Simulation summary

| Crystal | Space group | System | Method | Remark | Result |
|---|---|---|---|---|---|
| PdAu2Cu5 | P4/mmm | Hg substituting for Au (next to 12 Cu), 12.5% Hg | PBE | - | electronic DOS in a window of about ±0.4 eV centered on the Fermi energy 0.292 states/eV per atom |
| monoclinic ordered AlSb0.4P0.4As0.2 | C2 | - | r2SCAN | doubtful: it includes the strain energy of another functional's geometry | ΔE_f -0.49 eV atom⁻¹ |
| monoclinic ordered Ge2Sn0.5Si0.5N4 | Pm | - | PET-OMAD-S (machine-learned potential) | - | ΔE_f -0.25 eV atom⁻¹ |
| monoclinic ordered WSe1.5Te0.5 | Cm | substitutional Cr impurity at the W site (Cr_W) (site 1 of 3), on 1 of 8 sublattice sites | rVV10 | doubtful | substitution energy 0.39 eV |
| ZrSn2Se6 | - | sheet | r2SCAN | - | ionization potential (IP) 6.25 eV |
| rhombohedral magnesium scandium gallium oxide MgScGaO4 | R3m | (11-20) face, d_slab = 8.2 Å | r2SCAN | doubtful: the cells may differ in a second way, such as a distortion that only some of them made, so their differences needn't come from the stated change | ionization potential (IP) 5.90 eV |
| cubic perovskite potassium manganese fluoride | Pm-3m | substitutional Cu impurity at the Mn site (Cu_Mn), on 1 of 8 sublattice sites | PBEsol | - | calculated largest eigenvalue gap in the neighborhood of the Fermi level 1.656 eV; calculated energy of the lowest unoccupied state relative to the highest occupied state 0.000 eV |
| rock salt aluminum arsenide | Fm-3m | substitutional Cd impurity at the Al site (Cd_Al), on 1 of 16 sublattice sites | LDA | doubtful: it includes the strain energy of another functional's geometry | substitution energy 0.79 eV |
| trigonal ordered In0.5Ga0.5S0.75Se0.25 | P3m1 | substitutional Br impurity at the S site (Br_S) (site 3 of 3), on 1 of 12 sublattice sites | LDA | doubtful | net spin magnetic moment per cell 0.085 μB; maximum local spin moment 0.005 μB |
| orthorhombic boron thiophosphate | I222 | neutral vacancy on the P sublattice (V_P), +2.4% biaxial (001) strain, 36-atom supercell, elemental reference states | MACE-MPA-0+D3(BJ) (machine-learned potential) | - | formation energy 2.23 eV |
| orthorhombic copper gold telluride CuAuTe | Cmcm | (010) face, d_slab = 8.9 Å | MACE-MPA-0 (machine-learned potential) | - | specific surface energy 0.19 J m-2 |
| monoclinic SnSi3GeC3 | Cm | - | r2SCAN | doubtful: the gap is so narrow that the bands may be crossed or inverted | calculated bandgap 0.11 eV |
| monoclinic Ga2AlBNP3 | Pm | - | MACE-MPA-0 (machine-learned potential) | - | ΔE_f -0.33 eV atom⁻¹ |
| tetragonal ordered PbS0.5Se0.5 | P4mm | (110) face, d_slab = 9.2 Å | HSE06@PBE | - | ionization potential (IP) 4.92 eV |
| hexagonal Cu2ScN2I | P-6m2 | - | r2SCAN | - | cell volume per atom 14.5 Å3/atom |
| CoNiGeSi | Pmn21 | - | PBEsol | - | ΔE_f -0.48 eV atom⁻¹ |
| Li16Nb2N8O | R-3 | neutral Li vacancy (next to 6 Li and 4 N), 27-atom cell, from the pure elements | SevenNet-l3i5 (machine-learned potential) | - | formation energy 1.94 eV |
| rock-salt SrS | Fm-3m | (110) surface, 12.7 Å film | PBEsol | - | specific surface energy 0.89 J m-2 |
| orthorhombic ordered Hf0.25Zr0.5Ti0.25O2 | Cmm2 | neutral vacancy on the O sublattice (V_O) (site 4 of 4), supercell size: 24 atoms | PBEsol | - | average outward displacement of the defect's nearest neighbors 0.119 Å; largest displacement of a host atom 0.149 Å |
| 1T-vanadium disulfide | P-3m1 | substitutional P impurity at the S site (P_S), on 1 of 18 sublattice sites | r2SCAN+D3(BJ) | - | a-axis length 3.175 Å; c lattice constant 5.750 Å; doped-site bond distance d_avg, averaged over the 3 nearest neighbours 2.359 Å; relative change in volume per atom -0.881 % |
| As2Se3 | C2/m | sheet, 1 layer | PBEsol+D3 | - | electron affinity 4.25 eV |
| Bi2InSbTe6 | Cm | sheet, 1 layer | PBE+D3(BJ) | - | calculated smallest valence-to-conduction band gap at the same k-point 0.906 eV |
| NbWMo2Se8 | Pmm2 | neutral Mo vacancy (site 2 of 2), 24-atom cell, from the pure elements | rev-vdW-DF2 | - | formation energy 5.08 eV |
| trigonal ordered W0.75Mo0.25S1.25Se0.75 | P3m1 | substitutional Cl impurity at the Se site (Cl_Se) (site 1 of 3), on 1 of 9 sublattice sites | SevenNet-0+D3(BJ) (machine-learned potential) | - | substitution energy 0.00 eV |